Simulation summary

TlBiO2 in P4mm by HSE -> mean atomic volume 21 Å³ per atom
orthorhombic LiCaBi in #62 by r²SCAN -> volumetric mass density 5.44 g/cm³, E_compound − E_competing phases -80 meV/atom, cohesion energy 2.95 eV/atom
Na5Pb3Sb in P63/mcm by r²SCAN -> width of the photon-energy range with indefinite permittivity 0.00 eV, C* (CIE L*C*h) 1, CIELAB lightness 90, red–green coordinate a* -1, CIELAB yellow-blue coordinate b* 0.00, minimum principal-axis plasma energy ħω_p,min 2.63 eV
tetragonal Cs3Hg2Cl7 in #139 by r²SCAN+rVV10 -> formation energy -1.6 eV/atom
BaCa(BO3)F in P-62m by r²SCAN -> r2SCAN high-frequency relative permittivity 2.82
tetragonal HgZnSiTe4 in #82 by HSE06 with spin-orbit coupling -> theoretical bandgap 1.3 eV
orthorhombic YAl3C in #63 by r²SCAN -> volumetric mass density 3.51 g/cm³, cohesion energy 4.69 eV/atom, DOS(E_F) 0.368 per eV per atom
tetragonal BaPtN in #131 by r²SCAN -> formation energy -0.8 eV/atom
cubic HfAuGa in #216 by r²SCAN -> volumetric mass density 12.32 g/cm³, E_compound − E_competing phases -23 meV/atom, cohesion energy 4.80 eV/atom
rhombohedral La2TeF4 in #166 by r²SCAN -> high-frequency dielectric constant 4.65, wavenumber of the softest optical phonon 75 cm⁻¹, highest optical phonon frequency for q → 0 including the nonanalytic term 421 cm⁻¹
tetragonal Zr2SiAs3 in #115 by phonons alone in PBEsol, at 300 K -> 300 K mean free path of conduction electrons 9.1 nm
orthorhombic TaNbSe2Cl2 in #31 by optB86b-vdW -> formation energy -1.1 eV/atom